Calculations on alpha-LiAlO2 (R-3m) with PET-OMat-S (machine-learned potential) yield a lowest optical phonon at the zone centre (negative if imaginary) of 225.7 cm⁻¹.

Calculations on TaWC2 (P4/mmm) (+2.4% biaxial strain in the (001) plane) with SevenNet-l3i5 (machine-learned potential) yield a lowest optical phonon at the zone centre (negative if imaginary) of -172.0 cm⁻¹.

Calculations on ordered ZnSe0.5Te0.5 (P-4m2, No. 115) with PET-OMat-S (machine-learned potential) yield a lowest optical phonon at the zone centre (negative if imaginary) of 56.96 cm⁻¹.

With DFT (PBE), we obtain for BAlP2 (P-4m2, No. 115) a lowest optical phonon at the zone centre (negative if imaginary) of 190.9 cm⁻¹.

With DFT (PBEsol), we obtain for ordered Sn0.2Si0.8C (I-4m2, No. 119) a lowest optical phonon at the zone centre (negative if imaginary) of 139.6 cm⁻¹.

With PET-MAD-S 1.6 (machine-learned potential), we obtain for MoCu5 (P6322) a lowest optical phonon at the zone centre (negative if imaginary) of 60.11 cm⁻¹.

Calculations on AgNaCl2 (R-3m) with DFT (PBEsol) yield a lowest optical phonon at the zone centre (negative if imaginary) of 86.29 cm⁻¹, a mean electronic relative permittivity of 3.572, a long-wavelength refractive index (mean over directions) of 1.890 and a birefringence (extraordinary less ordinary index) of -0.080.

With revPBE, we obtain for ordered In0.5Ga0.5Sb (P3m1, No. 156) a lowest optical phonon at the zone centre (negative if imaginary) of 35.34 cm⁻¹.

Calculations on ordered Sc0.5Al0.5N (C2/m, No. 12) (+1% biaxial strain in the (001) plane) with DFT (PBEsol) yield a lowest optical phonon at the zone centre (negative if imaginary) of 196.0 cm⁻¹, a mean electronic relative permittivity of 8.172 and a long-wavelength refractive index (mean over directions) of 2.859.

Calculations on CuCsRbBr4 (I-4m2, No. 119) with PET-OMat-S (machine-learned potential) yield a lowest optical phonon at the zone centre (negative if imaginary) of -33.75 cm⁻¹.

With vdW-DF-cx, we obtain for WS2 (P63/mmc) (+3.6% biaxial strain in the (0001) plane) a lowest optical phonon at the zone centre (negative if imaginary) of 24.61 cm⁻¹.

Calculations on BaSrTi2O6 (P4/mmm) (+1.5% uniaxial strain along [001]) with DFT (PBE) yield a lowest optical phonon at the zone centre (negative if imaginary) of -241.0 cm⁻¹, a mean electronic relative permittivity of 6.559 and a long-wavelength refractive index (mean over directions) of 2.561. When Ba0.5Sr0.5TiO3 (alloy, Pm-3m) is measured, the electronic permittivity is 5.43 (298 K, square of refractive index, film deposited at 25% OMR, refractive index squared) and the refractive index is 2.45 (film, at 470 nm, 298 K).

Calculations on Lu2S2Se (P-3m1, No. 164) with PET-OMat-S+D3(BJ) (machine-learned potential) yield a lowest optical phonon at the zone centre (negative if imaginary) of -42.36 cm⁻¹.

Calculations on AlB2-type TiB2 (P6/mmm) (-3% biaxial strain in the (11-20) plane) with DFT (r2SCAN) yield a lowest optical phonon at the zone centre (negative if imaginary) of 537.7 cm⁻¹.

With MACE-MPA-0 (machine-learned potential), we obtain for L12 InLa3 (-1% biaxial strain in the (110) plane) a lowest optical phonon at the zone centre (negative if imaginary) of 39.61 cm⁻¹.

Calculations on Ta2Zr (Fd-3m, No. 227) with MACE-MPA-0 (machine-learned potential) yield a lowest optical phonon at the zone centre (negative if imaginary) of 52.62 cm⁻¹.

With DFT-LDA, we obtain for WC-type ZrS a lowest optical phonon at the zone centre (negative if imaginary) of 323.4 cm⁻¹.

Calculations on LaGa2 (P6/mmm) (+1.5% biaxial strain in the (0001) plane) with DFT (PBEsol) (remark: doubtful) yield a lowest optical phonon at the zone centre (negative if imaginary) of 45.96 cm⁻¹.

With DFT-LDA, we obtain for B2NSb (P-6m2, No. 187) a lowest optical phonon at the zone centre (negative if imaginary) of -358.1 cm⁻¹.

With DFT (r2SCAN), we obtain for WO3 (P-421m, No. 113) (+1% uniaxial strain along [110]) a lowest optical phonon at the zone centre (negative if imaginary) of -41.23 cm⁻¹.

Calculations on CuAl (P63/mmc, No. 194) with DFT (PBE) yield a lowest optical phonon at the zone centre (negative if imaginary) of 146.5 cm⁻¹.

Calculations on an isolated sheet of ScSbSe2Te with PET-OMAD-S (machine-learned potential) yield a lowest optical phonon at the zone centre (negative if imaginary) of 47.30 cm⁻¹.

With DFT (PBEsol), we obtain for ordered Sc0.75Al0.25N (C2/m, No. 12) (-1.6% biaxial strain in the (001) plane) a lowest optical phonon at the zone centre (negative if imaginary) of 189.7 cm⁻¹.

Calculations on Al2Mo (Fm-3m, No. 225) with DFT (PBEsol) yield a lowest optical phonon at the zone centre (negative if imaginary) of 266.6 cm⁻¹.